Simulation summary

When IrAg2Co3 (P2/m, #10) is calculated with PBEsol, the density of states N(E) averaged over approximately E_F ± 0.2 eV is 1.224 states/eV per atom, the DOS spin polarization near E_F is -61.54 %, the G_H is 63.02 GPa, the Young's modulus E in the Hill approximation is 170.1 GPa, the largest single-site spin moment (m_max) is 1.798 μ_B and the Poisson's ratio from the Hill-averaged bulk and shear moduli is 0.349.
We ran HSEsol on GaAl2P2Sb (Imm2) and found that its theoretical E_g (direct) is 1.395 eV.
We ran PBEsol on SiGe4C (P3m1, #156) (uniaxial [1-100] strain of +2.25%) and found that its atomic volume is 18.9 Å³/atom.
We ran HSE06 on Zr4ZnSiC2 (P-6m2, #187) and found that its theoretical band gap E_g is 0.00 eV.
We ran PET-MAD-S 1.6 (machine-learned potential) on AgInTe2O8 (C2/m, #12) ((001) biaxial strain, ε_∥ = +3%, ε_⊥ = 0) (remark: doubtful: it relaxed to a cell whose proportions differ from the given one's by over 8%; without LO-TO splitting) and found that its ω_max(Γ) is 813 1/cm.
We ran PBEsol on SrHOI (P63mc, #186) ((0001)-plane biaxial strain: -2%) and found that its E_strain is 4.550 meV atom⁻¹ and its avg. in-plane stress (+ = tension) is -1.719 GPa.
When Ti2BN (Cmcm, #63) (strained +1.5% in shear between [100] and [010]) is calculated with PET-OMat-S (machine-learned potential), the lowest zone-centre optic mode frequency (negative when imaginary) is 180.4 1/cm.
When distrontium cuprate (Immm, #71) ((001)-plane biaxial strain: -1.2%) is calculated with PBEsol, the density of states N(E) averaged over approximately E_F ± 0.2 eV is 0.118 states/eV per atom, the E_strain is 2.552 meV atom⁻¹ and the avg. in-plane stress (+ = tension) is -2.464 GPa.
When C40 tantalum digermanide is calculated with optB88-vdW, the formation energy from the elements is -0.07 eV/atom.
We ran r2SCAN on KHI2 (I4/mcm, #140) ((001) biaxial strain, ε_∥ = +3%, ε_⊥ = 0) and found that its E_strain is 6.152 meV atom⁻¹ and its avg. in-plane stress (+ = tension) is 0.865 GPa.
We ran AM05 on KSrCO3F (P-6m2, #187) ((0001)-plane biaxial strain: -3%) and found that its E_strain is 12.13 meV atom⁻¹ and its avg. in-plane stress (+ = tension) is -3.977 GPa.
When BaAg2F8 (I422, #97) is calculated with r2SCAN (remark: doubtful), the directionally averaged hole effective mass (harmonic mean) is 3.212 m₀.